Computed values

formula, symmetry, theory, remark, result
CaVMoO6, "Cc, monoclinic", r2SCAN+U, -, mean net atomic charge of Ca from Bader analysis 1.68 e; mean net atomic charge of V from Bader analysis 2.18 e; mean net atomic charge of Mo from Bader analysis 2.89 e; mean net atomic charge of O from Bader analysis -1.12 e
YSc2Al3, "P4/mmm, tetragonal", DFT-r2SCAN, -, Vzz at the Y nucleus -1.67 ×10²¹ V/m²; Y-site field-gradient asymmetry parameter 0.00; Vzz at the Sc nucleus 0.18 ×10²¹ V/m²; Sc-site field-gradient asymmetry parameter 0.00; absolute value of the nuclear quadrupole coupling constant of scandium 0.950 MHz; Sc NQR frequency ν_NQR (highest line) 0.204 MHz
Rb2AgAlAs2, Ibam, r2SCAN+rVV10, -, density-of-states mass of conduction electrons 0.16 m₀; effective conduction band density of states (300 K) 1.6e+18 cm^-3; E_CB2 − E_CB1 0.32 eV; hole effective mass mp* 0.57 m₀; valence-band density-of-states effective mass 1.0 m₀; effective DOS Nv (T = 300 K) 2.5e+19 cm^-3
ScMg3Zn8, "P3m1, trigonal", DFT-r2SCAN, -, volume 16.1 Å^3/atom
ZrPtSb, "Pnma, orthorhombic", DFT-r2SCAN, -, heat of formation -0.83 eV per atom
BiPaV2O8, "I-4m2, tetragonal", DFT-HSE06, -, calculated VBM–CBM gap 1.10 eV
MgTi2Fe8Ga, "R3m, rhombohedral", DFT-r2SCAN, -, worst-axis ρ0λ 16.0 ×10⁻¹⁶ Ω m²; spin polarization of the current 52 %
Hf6ON, "P-31c, trigonal", DFT-r2SCAN, -, heat of formation -1.25 eV per atom
La3Rh2Ga4, "C2/m, monoclinic", DFT-r2SCAN, -, "plasma energy ħω_p 2.62 eV; vF,rms 2.84 ×10⁵ m/s; interconnect figure of merit ρλ 22.2 ×10⁻¹⁶ Ω m²; ħω_p,min 2.31 eV; largest principal plasma frequency 2.85 eV; ρλ product along the best axis 19.9 ×10⁻¹⁶ Ω m²"
LaCuW2O8, "P-1, triclinic", DFT-r2SCAN, -, energy separation between the two highest valence bands 0.04 eV
Fe2Rh6Pd, "C2/m, monoclinic", DFT-r2SCAN, -, net magnetic moment μ 0.00 μ_B/atom
SmZnTl, "P6_3/mmc, hexagonal", DFT-r2SCAN, -, Vzz at the Zn nucleus 5.70 ×10²¹ V/m²; Zn-site field-gradient asymmetry parameter 0.00; absolute value of the nuclear quadrupole coupling constant of zinc 16.8 MHz; Zn NQR frequency ν_NQR (highest line) 5.04 MHz; Vzz at the Tl nucleus 12.5 ×10²¹ V/m²; Tl-site field-gradient asymmetry parameter 0.00
Hf2Ni3Ag, "P4mm, tetragonal", DFT-r2SCAN, -, volume 15.0 Å^3/atom
C16H14O4, "Cc, monoclinic", r2SCAN+rVV10, -, volume 8.9 Å^3/atom
Y3RhAl3Sn2, "P-62m, hexagonal", DFT-r2SCAN, "metallic, and in good metals electrons carry most of the heat", electronic contribution to the thermal conductivity at 300 K (Wiedemann–Franz law) 21 W/(m·K); K/G 1.41; longitudinal elastic wave velocity (vl) 5.36 km s⁻¹; S-wave velocity VS 3.23 km s⁻¹; average speed of sound 3.58 km s⁻¹; Debye characteristic temperature 381 K; theoretical minimum κL 0.84 W/(m·K)
BiCu2F6, "C2/m, monoclinic", DFT-r2SCAN, -, single-crystal elastic constant C11 66.1 GPa; single-crystal elastic constant C12 24.7 GPa; single-crystal elastic constant C13 56.7 GPa; single-crystal elastic constant C22 132 GPa; single-crystal elastic constant C23 49.7 GPa; single-crystal elastic constant C33 113 GPa
SrLa2Te3, "P-3m1, trigonal", r2SCAN+rVV10, -, spectral position of the reflectivity minimum 500 nm; reflectance at the dip 14 %
Mn(H2PO4)2·4H2O, "P-1, triclinic", r2SCAN+U+rVV10 shifted to the HSE06 gap, -, direct absorption edge (α = 1 μm⁻¹) 6.98 eV; calculated excess of the optical onset over the energy gap 1.49 eV; direct absorption edge (α = 10 μm⁻¹) 8.77 eV; absorption coefficient at 589 nm from direct transitions 0.00 per μm; theoretical maximum power conversion efficiency of a 0.5 μm thick solar cell from direct absorption 0.0 %
gamma''-NbNi3, -, DFT-r2SCAN, -, spectral width of the indefinite-permittivity range 0.00 eV; ⟨ε2^inter⟩ (800–2500 nm) 24
Y2PtAl6Si4, R-3m, DFT-r2SCAN, -, ε2^inter(0.5 eV) 14; ε2^inter(0.75 eV) 16; ε2^inter(1 eV) 21; ε2^inter(1.25 eV) 18; ε2^inter(1.5 eV) 16; ε2^inter(2 eV) 25
MgRuSn, "Fdd2, orthorhombic", DFT-r2SCAN, -, Fermi-level DOS including spin-orbit effects 0.015 per eV per atom
ScMgZrAg, "P4mm, tetragonal", DFT-r2SCAN, -, volume-normalized absorption cross section of a small nanosphere in water (400–700 nm) 18 μm²/μm³; volume-normalized absorption cross section of a small nanosphere in water (700–1350 nm) 4.1 μm²/μm³
C8H8N2O2S4Zn, "P-1, triclinic", r2SCAN+rVV10, -, N 2p orbital occupancy per atom 2.7; VBM-referenced center of mass of the occupied N 2p partial DOS -7.36 eV; H 1s orbital occupancy per atom 0.6; VBM-referenced center of mass of the occupied H 1s partial DOS -5.70 eV; Zn 3d orbital occupancy per atom 10; VBM-referenced center of mass of the occupied Zn 3d partial DOS -5.75 eV
BaLaPd4In2, P-6m2, DFT-r2SCAN, -, ε2^inter(3 eV) 8.6; ε2^inter(5 eV) 5.7